DFT results

thermal ALD of Mo on Mo(110) from MoO2Br2, then CH3OH, doses: 10 Pa for 2 s then 100 Pa for 10 s, with 5 s purges / a mean-field microkinetic model on optB88-vdW//rev-vdW-DF2 (worse than guessing on published processes) (remark: this model missed its lab check; saturation is unsure, as dense layers rebuild the surface; no growth of Mo, with solid MoO2 favoured; that may be false, as this functional puts deposition too far uphill) / net Mo growth per cycle (400 °C): 0.00 atoms/nm²
orthorhombic Ca3Ga5 [Cmcm], crystal structure from r²SCAN, cell edges a, b, c in order of increasing length / r2SCAN meta-GGA / ballistic conductance per area (across the (001) plane): 0.185 ×10¹⁵ S/m² / ballistic conductance per area (across the (100) plane): 0.337 ×10¹⁵ S/m² / ballistic conductance per area (across the (010) plane): 0.152 ×10¹⁵ S/m² / ballistic conductance per area (across the (110) plane): 0.315 ×10¹⁵ S/m² / ballistic conductance per area (across the (101) plane): 0.328 ×10¹⁵ S/m² / ballistic conductance per area (across the (011) plane): 0.166 ×10¹⁵ S/m²